Calculated properties

| compound | space group | case | theory | remark | result | measured |
|---|---|---|---|---|---|---|
| 2H-WSSe | P63mc | - | PBE+D3(BJ) | - | density 8.814 g/cm³; mean distance to the nearest neighbour 2.452 Å; lattice constant a 3.214 Å; lattice constant c 12.42 Å; mean distance from the W site to its 6 nearest neighbours 2.471 Å | - |
| zinc-blende GeC | F-43m | biaxially strained by -0.75% in the (110) plane | PBEsol | - | density 5.988 g/cm³; mean distance to the nearest neighbour 1.964 Å; shortest distance from Ge to its first shell of neighbours 1.964 Å; longest distance from Ge to its first shell of neighbours 1.972 Å; strain normal to the (110) plane 0.268 % | - |
| B3AlP2Sb2 | Amm2 | - | PBE | - | density 4.440 g/cm³; mean distance to the nearest neighbour 2.136 Å; lattice constant a 3.482 Å; lattice constant b 7.446 Å; lattice constant c 10.53 Å; mean distance from the B site to its 4 nearest neighbours 2.183 Å | - |
| In2NiF4 (indium nickel fluoride) | I4/mmm | - | r²SCAN | not the ground state | density 5.222 g/cm³; mean distance to the nearest neighbour 2.228 Å; lattice constant a 4.002 Å; lattice constant c 14.46 Å; mean distance from the Ni site to its 6 nearest neighbours 1.992 Å | - |
| Cd2SeTe | P3m1 | - | LDA | - | density 5.946 g/cm³; mean distance to the nearest neighbour 2.651 Å; lattice constant a 4.394 Å; lattice constant c 7.204 Å; mean distance from the Cd site to its 4 nearest neighbours 2.697 Å | - |
| intermetallic AuPdSn2 | P-3m1 | - | LDA | - | density 10.97 g/cm³; mean distance to the nearest neighbour 2.733 Å; lattice constant a 4.116 Å; lattice constant c 5.578 Å; mean distance from the Pd site to its 8 nearest neighbours 2.733 Å | - |
| 2H-VSe2 | - | - | PBE+D3(BJ) | - | density 6.027 g/cm³; mean distance to the nearest neighbour 2.479 Å; lattice constant a 3.294 Å; lattice constant c 12.25 Å; mean distance from the V site to its 6 nearest neighbours 2.479 Å | - |
| Li2CdSiS4 | I-4 | - | PBE | - | density 2.759 g/cm³; mean distance to the nearest neighbour 2.279 Å; lattice constant a 5.649 Å; lattice constant c 10.66 Å; mean distance from the S site to its 4 nearest neighbours 2.411 Å | Li2CdSiS4 (orthorhombic, Pmn21): density 2.88 g/cm³ (X-ray density) |
| InB3N2P2 | Cm | - | rev-vdW-DF2 | - | density 4.359 g/cm³; mean distance to the nearest neighbour 1.782 Å; lattice constant a 11.70 Å; lattice constant b 3.139 Å; lattice constant c 5.501 Å; β of the conventional cell 116.6 ° | - |
| Gd2CuO4 (gadolinium copper oxide) | I4/mmm | - | PBEsol | - | density 8.371 g/cm³; mean distance to the nearest neighbour 2.118 Å; lattice constant a 3.858 Å; lattice constant c 11.78 Å; mean distance from the Gd site to its 4 nearest neighbours 2.260 Å | a = 3.89, c = 11.85 Å (tetragonal) |
| B6N5Sb | Amm2 | - | r2SCAN+D3(BJ) | - | density 3.351 g/cm³; mean distance to the nearest neighbour 1.504 Å; lattice constant a 6.620 Å; lattice constant b 2.634 Å; lattice constant c 14.59 Å; mean distance from the Sb site to its 3 nearest neighbours 1.970 Å | - |
| TlGaTeSe | Amm2 | - | PBEsol | - | density 7.256 g/cm³; mean distance to the nearest neighbour 2.694 Å; lattice constant a 6.577 Å; lattice constant b 11.52 Å; lattice constant c 11.62 Å | - |